First-principles data

Compound & System & Functional & Result \\
\hline
second transition state in the aqueous cleavage of the Zr-O bond of Zr(OH)3-OZr(OH)3 (a cluster model of ZrO2) by two HF & 3 further explicit waters, etchant at 1 mol/L, its parts already together, a path on which the metal first binds the new group; at this point: Zr-F forms and 2 H transfers & ωB97M-V/SMD//B3LYP-D4 & Zr-O Wiberg bond order (bond to the leaving group) 0.45; IAO-derived charge of the zirconium center 1.84 e; partial charge on the leaving oxygen from intrinsic atomic orbital analysis -0.83 e; WBI(Zr–F, forming) 0.04 \\
second activated complex formed as HCl splits the zirconium–oxygen bond of Zr(OH)$_{3}$-OZr(OH)$_{3}$ (a cluster mimicking ZrO$_{2}$) in aqueous solution & 3 further explicit waters, etchant at 1 mol/L, its parts already together, a path on which the metal first binds the new group; at this point: Zr-O breaks & ωB97M-V/SMD//B3LYP-D4 & Zr-O Wiberg bond order (bond to the leaving group) 0.06; IAO-derived charge of the zirconium center 1.68 e; partial charge on the leaving oxygen from intrinsic atomic orbital analysis -0.82 e \\